Simulation summary

fluorite calcium fluoride, (La_Ca–O_F) defect complex, charge 0, atom: O with 1 La at 2.17 Å, 3 Ca at 2.31 Å and 3 F at 2.81 to 2.82 Å, part of the defect | r²SCAN | Bader charge of O (ground state) -1.39 e
α-cristobalite SiO2(101) with 4.9 single silanols per nm², surface O atom (bonded to Si, and to Sb of the adsorbate; 0.3 Å below the adsorbate-free surface's top heavy atom) beside the adsorbed product of the step O-SbCl2* + H2S → O-SbCl(SH)* + HCl (earlier: SbCl3 binds at O-H and loses Cl as HCl), coverage 0.61 per nm² | r2SCAN on r2SCAN+rVV10 geometries (remark: the product may have lower forms; less sure, as electrons probably drifted into a level that the hole pulls down) | Bader charge of O (with the core hole, counting its charge) -0.85 e
OH-terminated m-ZrO2(-111) (4.5 bridging OH nm⁻²), surface O atom (bonded to H and Zr; accepting an H bond from O; 0.3 Å above the adsorbate-free surface's top heavy atom) beside intact adsorbed Ti(NMe2)4, surface concentration Γ = 0.75 nm⁻² | r2SCAN on r2SCAN+rVV10 geometries (remark: a bond of the surface opens) | Bader charge of O (ground state) -1.25 e | Bader charge of O (with the core hole, counting its charge) -0.98 e
4H-silicon carbide, (Ti_Si–O_i) defect complex, 4H polytype, charge 0, on the C site with 4 Si at 1.88 to 1.90 Å and the Si site with 4 C at 1.88 to 1.89 Å, atom: O with 1 C at 1.41 Å, 1 Si at 1.62 Å and 1 Ti at 1.91 Å, part of the defect | r²SCAN | Bader charge of O (ground state) -1.40 e
amino-functionalized (001) facet of monoclinic-phase HfO2, carrying 3.8 NH2 bridges and 3.8 OH bridges per nm², O atom (in C6O6W; bonded to C; 4.7 Å above the adsorbate-free surface's top heavy atom) of reacted W(CO)6 (turned into C6H2NO6W (with NH2 from the slab, on Hf)), surface concentration Γ = 0.95 nm⁻² | r2SCAN on r2SCAN+rVV10 geometries (remark: the surface is metastable, as it has a lower form; other products may be lower) | Bader charge of O (ground state) -1.16 e | Bader charge of O (with the core hole, counting its charge) -0.69 e | adsorbate's gain of Bader electrons with the core hole (which overstates the charge transfer) 0.15
cubic yttria in Ia-3, #206, Cu_Y, charge -2, on the Y site with 6 O at 2.25 to 2.33 Å, atom: O with 3 Y at 2.13 to 2.22 Å, 2.6 Å from the defect | r²SCAN | Bader charge of O (ground state) -1.43 e | change in the Bader charge of O (from the perfect crystal) 0.04 e
hafnon (hafnium silicate), (Al_Si–F_O) defect complex, defect charge of 0 | r²SCAN | Bader charge of O (one atom 1.9 Å from the defect's centre) -1.44 e | Bader charge of O (mean over 2 atoms 2.2 Å from the defect's centre) -1.43 e | Bader charge of Hf (one atom 2.7 Å from the defect's centre) 2.73 e | Bader charge of O (mean over 2 atoms 3.0 Å from the defect's centre) -1.48 e | Bader charge of Hf (one atom 3.0 Å from the defect's centre) 2.74 e | Bader charge of O (mean over 2 atoms 3.1 Å from the defect's centre) -1.48 e
bare h-La2O3(0001), surface O atom (bonded to 4 La; 0.8 Å below the adsorbate-free surface's top heavy atom) beside intact adsorbed acetic acid, surface concentration Γ = 0.83 nm⁻² | r2SCAN on r2SCAN+rVV10 geometries (remark: at best metastable, as a reacted form is lower; a little less sure, as it converged slowly) | Bader charge of O (with the core hole, counting its charge) -0.84 e
(0001)-oriented α-Al2O3 with its surface hydroxylated to 15.3 bridging OH per nm², surface O atom (bonded to 2 Al, and to W of the adsorbate; 0.1 Å above the adsorbate-free surface's top heavy atom) beside the adsorbed product of the step O-H* + O-WCl4* → (O)2WCl3* + HCl (earlier: WCl5 binds at O-H and loses Cl as HCl), surface concentration Γ = 0.73 nm⁻² | r2SCAN on r2SCAN+rVV10 geometries (remark: the product may have lower forms; less sure, as electrons probably drifted into a level that the hole pulls down) | Bader charge of O (with the core hole, counting its charge) -0.79 e
beta-silicon nitride in P63/m, #176, (Hf_Si–O_i) defect complex, charge -2, atom: O with 1 Si at 1.63 Å and 1 Hf at 2.05 Å, part of the defect | r²SCAN | Bader charge of O (ground state) -1.51 e
quartz-type germania, (N_O–P_Ge) defect complex, defect charge of 0 | r²SCAN | Bader charge of O (mean over 2 atoms 2.0 Å from the defect's centre) -1.44 e | Bader charge of O (one atom 2.1 Å from the defect's centre) -1.43 e | Bader charge of Ge (one atom 2.3 Å from the defect's centre) 2.44 e | Bader charge of Ge (one atom 3.0 Å from the defect's centre) 2.53 e | Bader charge of O (one atom 3.0 Å from the defect's centre) -1.26 e | Bader charge of O (mean over 2 atoms 3.3 Å from the defect's centre) -1.25 e
pristine bixbyite-type In2O3(111), surface O atom (bonded to In, and to Ta of the adsorbate; 1.0 Å above the adsorbate-free surface's top heavy atom) beside reacted TaCl5 (split into Cl4Ta (on In and O) and Cl (on In)), surface concentration Γ = 0.56 nm⁻² | r2SCAN on r2SCAN+rVV10 geometries (remark: other products may be lower) | Bader charge of O (ground state) -1.03 e | Bader charge of O (with the core hole, counting its charge) -0.65 e
Si0.5Ge0.5(100) surface with OH bound to the Si atom and H to the Ge atom of each dimer, on alternating sides of the row, surface O atom (bonded to H and Si, and to Zn of the adsorbate; 0.1 Å below the adsorbate-free surface's top heavy atom) beside reacted ZnEt2 (split into C2H5Zn (on Ge and O) and C2H5 (on Si)), surface concentration Γ = 0.82 nm⁻² | r2SCAN on r2SCAN+rVV10 geometries (remark: one random arrangement of the alloy; other products may be lower) | Bader charge of O (ground state) -1.44 e | Bader charge of O (with the core hole, counting its charge) -0.90 e
a-InGaZnO4 (6.9 OH/nm²), surface O atom (bonded to H and In, and to Al of the adsorbate; 0.7 Å above the adsorbate-free surface's top heavy atom) beside the adsorbed product of the step O-H* + O-AlMeCl* → (O)2AlCl* + CH4 (earlier: AlMe2Cl monomer binds at O-H and loses Me as CH4), surface concentration Γ = 0.86 nm⁻² | r2SCAN on r2SCAN+rVV10 geometries (remark: one small patch, and a learned potential made the glass; the surface is metastable, as it has a lower form; the product may have lower forms) | Bader charge of O (ground state) -1.41 e | Bader charge of O (with the core hole, counting its charge) -0.99 e
bare W(110) surface, O atom (in ClOW; bonded to W, and to W of the surface) of reacted WOCl4 (split into ClOW (on W) and 3 × Cl (on W)), surface concentration Γ = 0.88 nm⁻² | r2SCAN on r2SCAN+rVV10 geometries (remark: other products may be lower) | Bader charge of O (ground state) -1.06 e | Bader charge of O (with the core hole, counting its charge) -0.73 e | adsorbate's gain of Bader electrons with the core hole (which overstates the charge transfer) 0.89
clean NiSi(010) surface (indexed in Pnma with b as the shortest axis), O atom (bonded to C and Si, and to Si of the surface) of intact adsorbed Si(OEt)4, surface concentration Γ = 0.44 nm⁻² | r2SCAN on r2SCAN+rVV10 geometries (remark: the thin slab distorts; the surface is metastable, as it has a lower form) | Bader charge of O (ground state) -1.45 e | Bader charge of O (with the core hole, counting its charge) -0.88 e | adsorbate's gain of Bader electrons with the core hole (which overstates the charge transfer) 0.34
bare Cu(111), O atom (in OH; bonded to H, and to 3 Cu of the surface) of reacted HNO3 (split into NO2 (on Cu) and OH (on Cu)), coverage 1.14 per nm² | r2SCAN on r2SCAN+rVV10 geometries (remark: other products may be lower) | Bader charge of O (ground state) -1.26 e | Bader charge of O (with the core hole, counting its charge) -0.86 e | adsorbate's gain of Bader electrons with the core hole (which overstates the charge transfer) 0.49
AlN(10-10) surface with every topmost Al capped by one OH and every topmost N by one H, surface O atom (bonded to 2 H and Al; donating an H bond to Cl, donating an H bond to O; level with the adsorbate-free surface's top heavy atom) beside intact adsorbed BCl3, surface concentration Γ = 1.08 nm⁻² | r2SCAN on r2SCAN+rVV10 geometries (remark: the surface is metastable, as it has a lower form; a bond of the surface opens) | Bader charge of O (ground state) -1.47 e | Bader charge of O (with the core hole, counting its charge) -0.89 e
antiferrodistortive STO, (F_O–V_Ti) defect complex, q = -3, O site (2 Ti at 1.96 Å, 4 Sr at 2.67–2.85 Å) | r²SCAN | Bader charge of O (one atom 3.5 Å from the defect's centre) -1.33 e | Bader charge of Sr (one atom 3.8 Å from the defect's centre) 1.62 e | Bader charge of Ti (one atom 3.9 Å from the defect's centre) 2.24 e | Bader charge of Ti (mean over 2 atoms 4.0 Å from the defect's centre) 2.24 e | Bader charge of Ti (one atom 4.1 Å from the defect's centre) 2.24 e | Bader charge of Ti (one atom 4.9 Å from the defect's centre) 2.24 e
W(110)/a-Al2O3/W(110) (+6.2 O/nm²), O atom (bonded to 3 Al at 1.70 to 1.86 Å; 2.7 Å from the defect's centre; 3.3 Å into the amorphous Al2O3 from the electrode's outer plane) at interstitial O (1.4 Å outside the electrode's outer plane) in a stack | r²SCAN (remark: one small model of the interface; the stack has a lower, rebuilt form) | Bader charge of O (ground state) -1.72 e | gain of electrons on the atom with a core hole (in the bands within about 1 eV of the Fermi level) 0.00
zircon-type ZrSiO4, (P_Si–V_O) defect complex, charge -3, atom: O with 1 P at 1.68 Å and 2 Zr at 2.16 to 2.36 Å, 1.5 Å from the defect | r²SCAN | Bader charge of O (ground state) -1.41 e | change in the Bader charge of O (from the perfect crystal) 0.07 e
HfZrO4 (HZO) in Pc, #7, (N_O–W_Hf) defect complex, polar orthorhombic phase, alternating Hf/Zr (001) layers, charge state +3, O site coordinated by 2 Hf (2.04–2.13 Å) and 1 Zr (2.17 Å) | r²SCAN | Bader charge of O (one atom 1.6 Å from the defect's centre) -0.88 e | Bader charge of O (mean over 3 atoms 2.2 Å from the defect's centre) -1.26 e | Bader charge of O (one atom 2.6 Å from the defect's centre) -1.23 e | Bader charge of O (one atom 2.8 Å from the defect's centre) -1.26 e | Bader charge of O (mean over 2 atoms 3.1 Å from the defect's centre) -1.31 e | Bader charge of Zr (one atom 3.2 Å from the defect's centre) 2.66 e
clean cubic TaN(100) in a distorted geometry, O atom (bonded to H and C, and to Ta of the surface) of intact adsorbed CF3COOH, surface concentration Γ = 0.65 nm⁻² | r2SCAN on r2SCAN+rVV10 geometries (remark: the thin slab distorts; the surface is metastable, as it has a lower form) | Bader charge of O (ground state) -1.16 e | Bader charge of O (with the core hole, counting its charge) -0.77 e | adsorbate's gain of Bader electrons with the core hole (which overstates the charge transfer) 0.49